Simulation summary

an O vacancy near the interface of orthorhombic Hf<sub>0.5</sub>Zr<sub>0.5</sub>O<sub>2</sub>(100) on amorphous Al<sub>2</sub>O<sub>3</sub> (2.9 Å deep in the a-Al<sub>2</sub>O<sub>3</sub> layer measured from interface 2, bonded to 3 Al) was studied in HISS (remark: one site in one model; a lower structure may be missing; the same calculation in HSE06 missed its lab check), where its disproportionation energy U_eff for 2 D^q → D^(q+1) + D^(q−1), q = +1 equals -1.83 eV. Within r2SCAN on HSE06 geometries, Ge on Al's site next to Zn on Al's site in wurtzite AlN (P63mc) (charge -1, spin 1/2, about C1 symmetry, nucleus: Al with 4 N at 1.89 to 1.90 Å, 5.21 Å from the atom with the most spin) (remark: this charge is never the stable one) is found to have a ²⁷Al C<sub>Q</sub> of 1.90 MHz and a net unpaired spin inside the atomic Voronoi polyhedron of 0.004 electrons. A missing oxygen atom adjacent to a titanium substitutional on hafnium (VO–TiHf) in orthorhombic hafnium dioxide (Pca2<sub>1</sub>) (charge +1, spin 1/2, on the O site with 4 Hf at a mean 2.18 Å, about C1 symmetry, nucleus: O with 3 Hf at 2.09 to 2.32 Å and 1 Ti at 2.23 Å, 2.23 Å from the atom with the most spin) was studied in HSE06 (remark: the electron may be partly the host's own), where its smallest-magnitude principal value of the ¹⁷O hyperfine tensor equals 0.79 MHz, its principal component of A(¹⁷O) with the second-largest magnitude equals 1.27 MHz, its ¹⁷O HFC principal value A<sub>ii</sub> (greatest in magnitude) equals -4.40 MHz and its A<sub>iso</sub>^core(¹⁷O) equals 0.56 MHz. cubic zinc telluride (F-43m) (stretched along [110], otherwise unconstrained) was studied in r²SCAN, where its frequency of the softest non-translational phonon mode in a small supercell under 20% tensile strain (negative values denote imaginary modes) equals 0.31 THz. Within HSE06+D3(BJ)//r2SCAN+rVV10, a 2-atom Fe cluster on bare Ge(100), with buckled dimers (p(2×2)) (lowest form found, including any reaction with the surface) (remark: the same calculation in r2SCAN+rVV10 missed its lab check; may include a change of the surface itself; an atom lies within the surface; includes the cost of raising sunken adatoms to the surface; it reacts with the surface, and a lower structure may well be missing) is found to have a cluster binding energy per atom vs. separated adatoms on the surface (positive = bound) of -0.45 eV. Within PBEsol ΔSCF on r2SCAN+rVV10 geometries, a surface Si atom (bonded to O and 2 C, and to O of the adsorbate; 1.2 Å below the adsorbate-free surface's top heavy atom) beside reacted trifluoroacetylacetone (enol) (turned into C6H8F3O2 (with CH3 from the slab, on Si)) on α-cristobalite SiO2(101) with 2.4 OSiMe3 and 2.4 OH per nm² (coverage 0.61 per nm²) (remark: its lab check passed, but had no case like this; one of several forms of this termination; other products may be lower) is found to have a Si 2p3/2 BE (vs. E<sub>vac</sub> of the adsorbate-free surface, one-point calibration to experiment) of 106.35 eV and a silicon 2p3/2 core-electron binding energy shift (ΔCEBE) from the same level in the substrate of -1.24 eV. Within harmonic transition-state theory on optB88-vdW//rev-vdW-DF2, the reaction Ru(dmbd)(CO)3* → Ru(CH3C(CH)C(CH2)CH3)(CO)3* + H* on Ru(10-15) precovered with 1.2 dmbd per nm² (1.69 nm² cell, dmbd: 2,3-dimethylbutadiene) (remark: the same calculation in rev-vdW-DF2 missed its lab check on clean surfaces' barriers; may be too fast, as any rise to the separated fragments isn't counted) is found to have a log10 of the unblocked reaction probability per gas-surface encounter at 300 °C (no blocking by the layer) of 0.0. Within r²SCAN, tetragonal tantalum trialuminide (I4/mmm) (D0₂₂ lattice compressed along [110] under uniaxial stress, transverse and shear stresses relaxed) (remark: past the first instability in r2SCAN) is found to have a min. phonon freq. (14% compressive strain, small-supercell q-points, excl. Γ acoustic modes, imaginary if < 0) of -2.16 THz, a min. phonon freq. (16% compressive strain, small-supercell q-points, excl. Γ acoustic modes, imaginary if < 0) of -3.96 THz, a min. phonon freq. (18% compressive strain, small-supercell q-points, excl. Γ acoustic modes, imaginary if < 0) of -5.36 THz, a min. phonon freq. (20% compressive strain, small-supercell q-points, excl. Γ acoustic modes, imaginary if < 0) of -6.70 THz and a min. phonon freq. (30% compressive strain, small-supercell q-points, excl. Γ acoustic modes, imaginary if < 0) of -13.86 THz. A tin substitutional on gallium adjacent to a calcium substitutional on gallium (SnGa–CaGa) in β-gallia (C2/m) (charge +1, spin 1/2, on the Ga site with 6 O at a mean 2.00 Å and the Ga site with 6 O at a mean 2.00 Å, about C1 symmetry, nucleus: Ca with 6 O at 2.12 to 2.32 Å, part of the defect, 2.3 Å from the atom with the most spin) was studied in PBEsol on HSE06 geometries (remark: the isotropic part lacks core polarization), where its ⁴³Ca Fermi-contact hyperfine constant equals 1.93 MHz and its anisotropic ⁴³Ca hyperfine constant b (A∥ = a + 2b) equals -0.18 MHz. A sodium substitutional on gallium (NaGa) in cubic ordered Ga<sub>0.25</sub>Al<sub>0.75</sub>P (P-43m) (alloy with an ordered atomic arrangement) was studied in HSE06, where its emission bandwidth at room temperature for electron capture by a center of charge -1 equals 0.33 eV. A Mo atom (bonded to 2 O and 2 Cl, and to 2 O of the surface) of intact adsorbed MoO2Cl2 on am-Ta<sub>2</sub>O<sub>5</sub> with a surface OH concentration of 4.7 per nm² (at a coverage of 0.79/nm²) was studied in r2SCAN on r2SCAN+rVV10 geometries (remark: one small patch, and a learned potential made the glass; the surface is metastable, as it has a lower form), where its ground-state partial charge on Mo from Bader analysis equals 2.61 e. An Al atom (in C4H13AlN; bonded to 2 H and N, and to 2 O of the surface) of the adsorbed product of the step O-H* + AlH3(NEtMe2) → O-AlH2(NEtMe2)* + H2 on hydroxylated α-Al<sub>2</sub>O<sub>3</sub>(0001) (15.3 bridging OH/nm²) (at a coverage of 0.73/nm²) was studied in r2SCAN+rVV10 (remark: the product may have lower forms), where its distance from Al to its nearest bonded H neighbour equals 1.62 angstrom, its largest bonded Al–H distance equals 1.63 angstrom, its d_Al-N equals 2.18 angstrom, its shortest Al–O bond length to the surface equals 1.79 angstrom, its maximum bond length r<sub>max</sub>(Al–O_surf) equals 2.02 angstrom and its vertical distance above the highest heavy atom of the adsorbate-free surface equals 1.5 angstrom. A C atom (in C7H7O; bonded to H and 2 C; one of 5 alike) of reacted benzaldehyde (turned into C7H7O (with H from the slab, on Si)) on (2×1)-reconstructed Si(100) surface with each dimer atom capped by one H (at a coverage of 0.85/nm²) was studied in PBEsol ΔSCF on r2SCAN+rVV10 geometries (remark: not checked against measurements; other products may be lower), where its core-level C 1s binding-energy shift (relative to C bonded to H and 2 C in gaseous benzaldehyde, a mean over 5 such atoms) equals -1.67 eV. Within B3LYP-D4/C-PCM, the first intermediate in the aqueous cleavage of the Si-C bond of Si(OH)2F-CH3 (a cluster model of a low-k organosilicate) by NH2O⁻ (3 further explicit waters, etchant at 1 mol/L, associative path; at this point: adduct) is found to have a r(Si–C_leaving) of 1.875 angstrom. Within HSE06, a mercury substitutional (HgC) in diamond (carbon) (charge 0, spin 1, about C2v symmetry, nucleus: Hg with 4 C at 1.91 to 1.96 Å, part of the defect, 1.96 Å from the atom with the most spin) (remark: the isotropic part lacks core polarization) is found to have a ¹⁹⁹Hg hyperfine tensor eigenvalue of smallest absolute value of -794 MHz, a ¹⁹⁹Hg principal hyperfine constant A<sub>2</sub> (middle in magnitude) of -799 MHz and a largest-magnitude principal value of the ¹⁹⁹Hg hyperfine tensor of -1300 MHz. a freestanding (101)-oriented tetragonal HfO<sub>2</sub> (P42/nmc) thin film with a thickness of 6 cation layers (indexed on a 3.6 × 3.6 × 5.2 Å cell, with 2 H2O taken up on each face, doped with 1 Al for Hf and 1 interstitial H per 45 Å² cell, dopants in the second cation layer at the face with the lower vacuum level before doping) was studied in r2SCAN+rVV10 (remark: not checked against measurements; the doped film is only metastable), where its mean effective coordination number (ECoN) of Al equals 5.8, its ⟨d<sub>bond</sub>⟩ of Al equals 1.929 angstrom, its mean QTAIM charge of Al equals 2.52 e, its shortest interatomic distance between Al and H equals 2.28 angstrom and its change in bond vectors far from the dopant atoms (mean) equals 0.11 angstrom. Within harmonic transition-state theory on rev-vdW-DF2, the reaction SiH2I2* → SiHI2* + H* on Ru/Si-terminated CsCl-type RuSi(110) precovered with 2.1 tmm per nm² (0.97 nm² cell, tmm: trimethylenemethane) (remark: this method missed its lab check on clean surfaces' barriers; the surface itself rearranges; the layer rearranges into a higher form than its reference, and a lower one may exist; the barrier may be too low, as DFT didn't follow the whole path) is found to have a log10 k<sub>b</sub> (s⁻¹ per site, unit coverages) at 300 °C of 3.0 and a log10 of the unblocked reaction probability per gas-surface encounter at 300 °C (no blocking by the layer) of 0.0. A ruthenium substitutional on zinc (RuZn) in orthorhombic ordered Mg<sub>0.5</sub>Zn<sub>0.5</sub>O (Pmc2<sub>1</sub>) (alloy with an ordered atomic arrangement) was studied in r²SCAN, where its nearest-neighbour Ru–O distance, charge state +3 equals 1.81 angstrom, its off-center distance of the Ru dopant, charge state +3 equals 0.31 angstrom, its nearest-neighbour Ru–O distance, charge state +2 equals 1.89 angstrom, its off-center distance of the Ru dopant, charge state +2 equals 0.36 angstrom, its nearest-neighbour Ru–O distance, charge state 0 equals 2.06 angstrom and its off-center distance of the Ru dopant, charge state 0 equals 0.32 angstrom. a free-standing (001) film of 6 cation layers cut from monoclinic (P21/c) ZrO2 (2×1 cell, bare, doped with 1 Al for Zr and 1 interstitial H per 54 Å² cell, dopants in the outermost cation layer) was studied in one-shot HSE06 on r2SCAN+rVV10 orbitals and geometries (remark: not checked against measurements; includes a lasting rearrangement of the host), where its energy of solution of aluminum from corundum and H<sub>2</sub>O, forming monoclinic ZrO<sub>2</sub> equals -0.714 eV per Al. Within RPBE + harmonic transition-state theory on rescaled r2SCAN geometries and vibrations, migration of the chlorine interstitial in hexagonal hafnium diboride (P6/mmm) (along the slowest direction, in the (001) plane) (remark: not checked against measurements; most of the impurity would be trapped at vacancies, so a measured diffusivity would be lower) is found to have a log₁₀ D (D in m²/s) at 100 °C of -21.1, a log₁₀ D (D in m²/s) at 400 °C of -14.8, a log₁₀ D (D in m²/s) at 800 °C of -11.9, an Arrhenius activation energy E<sub>a</sub> of diffusion at 400 °C of 1.04 eV and a log10 D<sub>0</sub> (D<sub>0</sub> in m²/s, T = 400 °C) of -7.0. Within HSE06-D3(BJ)//r2SCAN+rVV10, a neutral Sn atom on Si's site in clean As-terminated Si(001)-(2×1) (surface supercell of 2.36 nm²) (remark: r2SCAN+rVV10 missed its lab check) is found to have a segregation energy from the ninth to the second atomic layer, negative if favourable of -0.47 eV, an energy of the atom in the third layer between the dimer rows relative to the ninth layer of -0.39 eV, a segregation energy from layer 9 to layer 4 (between dimer rows), negative if favorable of -0.28 eV, an E(layer 4, under a dimer row) − E(layer 9) of 0.23 eV and an E(layer 6) − E(layer 9) of -0.01 eV. N on C's site next to O on C's site in 4H-SiC (P63mc) (on the hexagonal site of C and the quasi-cubic site of C, net spin 1 μB at charge 0 and 0 μB at charge -1, in a metastable form at charge 0) was studied in HISS (remark: one charge is never the lowest (negative U); it has rearranged away from the named sites), where its configuration coordinate displacement ΔQ for the 0/-1 transition equals 4.44 amu^½ Å and its maximum atomic displacement between charge states 0 and -1 equals 0.89 angstrom. Within optB88-vdW on rev-vdW-DF2 geometries, an ordered monolayer of the amine C6H7N (R-NH2 → RNH2*, R = phenyl) on bare Ni(111) (4.81 molecules per nm², 2 per cell) (remark: not checked against measurements; noisy by about 0.05 eV) is found to have a bare-substrate work function of 5.38 eV. Within HSE06 (relaxed in HSE06), F_O in amorphous In-Ga-Zn-O (In:Ga:Zn = 4:2:3) (O site, d(In–O) = 2.07, 2.10, 2.17 Å in the defect-free cell) (remark: a learned potential made the glass; not checked against measurements; one site in one model) is found to have a Fermi level, counted upwards from the conduction band minimum, at which the ion takes two electrons and parts into a neutral O vacancy and a distant ion (charge +1) of 0.62 eV.